Computed values

## ZnZr6Te2 [P-62m]
DFT-r2SCAN results
zirconium 4d density of states at the Fermi energy per eV per zirconium atom: 0.53
zinc 3d density of states at the Fermi energy per eV per zinc atom: 0.017
tellurium 5s density of states at the Fermi energy per eV per tellurium atom: 0.003
tellurium 5p density of states at the Fermi energy per eV per tellurium atom: 0.055

## C9H11BO4 [P-1]
r2SCAN+rVV10 results
bandgap pressure coefficient αP: -103 meV/GPa
calculated slope of Eg versus the natural logarithm of volume: 1.42 eV
calculated direct band gap deformation potential ∂Eg,dir/∂ln V: 1.24 eV
K: 13.8 GPa

## TlAuI4O12 [C2]
DFT-r2SCAN results
per-atom electron population of the occupied Tl(6s) states: 2.0
occupied Tl 6s band centre relative to the VBM: -1.96 eV
per-atom electron population of the occupied Tl(6p) states: 0.5
occupied Tl 6p band centre relative to the VBM: -2.96 eV
per-atom electron population of the occupied Au(5d) states: 8.8
occupied Au 5d band centre relative to the VBM: -3.76 eV

## IrSbS4 [C2/m]
r2SCAN+rVV10 results
occupied S 3p band centre relative to the VBM: -3.25 eV

## In9Pd2Sr3 [Immm]
DFT-r2SCAN results
ΔHf: -0.55 eV atom⁻¹

## CoY2 [C2/m]
DFT-r2SCAN results
remark: metallic, and in good metals electrons carry most of the heat
B/G ratio: 1.77
compressional wave velocity: 4.06 km/s
S-wave velocity VS: 2.30 km/s
average elastic wave velocity vm: 2.56 km/s
θD: 261 K
minimum lattice thermal conductivity κ_min: 0.56 W m⁻¹ K⁻¹

## VMnTlCl6 [C2]
r2SCAN+U+rVV10 results
mean Mn spin magnetic moment including the spin polarization it induces: 5 μ_B
mean V spin magnetic moment including the spin polarization it induces: 2 μ_B

## Sn3GaIn2 [Cmmm]
DFT-r2SCAN results
indium 5s density of states at the Fermi energy per eV per indium atom: 0.14
indium 5p density of states at the Fermi energy per eV per indium atom: 0.28
gallium 4s density of states at the Fermi energy per eV per gallium atom: 0.11
gallium 4p density of states at the Fermi energy per eV per gallium atom: 0.29
tin 5s density of states at the Fermi energy per eV per tin atom: 0.077
tin 5p density of states at the Fermi energy per eV per tin atom: 0.45

## BeKP3O9 [P2_12_12_1]
DFT-r2SCAN results
hull distance: 0.0 meV/atom
cohesive energy (E_coh): 5.37 eV atom⁻¹
theoretical density: 2.44 g/cm³

## CsAgTeS3 [P21/c]
DFT-HSE06 results
calculated VBM–CBM gap: 2.79 eV
experiment: CsAgTeS3 (β-KAgTeS3 type): band gap = 2.4 eV

## GdLaPI2 [P3m1]
DFT-HSE06 results
calculated VBM–CBM gap: 0.00 eV

## zinc titanium nitride [P3m1]
DFT-r2SCAN results
effective mass of electrons: 2.00 m0

## ZnNiSr [P-6m2]
DFT-r2SCAN results
modulus of the nickel nuclear quadrupole coupling e²Qq/h: 4.43 MHz
frequency of the uppermost Ni NQR line: 2.21 MHz
zz component of the Zn electric-field-gradient tensor in its principal axis system: 6.28 ×10²¹ V/m²
asymmetry parameter of the electric field gradient at Zn: 0.00
modulus of the zinc nuclear quadrupole coupling e²Qq/h: 18.5 MHz
frequency of the uppermost Zn NQR line: 5.55 MHz

## Ra2AcSbO6 [R-3], 121Sb Mössbauer spectrum
DFT-r2SCAN results
δ(Sb) relative to InSb: 7.89 mm/s
signed quadrupole coupling constant (QCC) of Sb: -0.02 mm/s
zz component of the Sb electric-field-gradient tensor in its principal axis system: 0.046 ×10²¹ V/m²
asymmetry parameter of the electric field gradient at Sb: 0.00

## RhMnCaGe2 [I-4m2]
DFT-r2SCAN results
Mn–Ge nearest-neighbor distance: 2.49 Å
Rh–Ge nearest-neighbor distance: 2.49 Å
Ca–Ge nearest-neighbor distance: 3.15 Å

## CsTlS2O8 [P-3]
r2SCAN shifted to the HSE06 gap results
threshold energy for direct absorption of 1 per micrometer: 4.53 eV
calculated absorption edge offset above Eg: 0.21 eV
threshold energy for direct absorption of 10 per micrometer: 4.74 eV
linear absorption coefficient (direct transitions, 589 nm): 0.00 per μm
ideal solar conversion efficiency of a 0.5 micron thick PV cell without phonon-assisted absorption: 0.0 %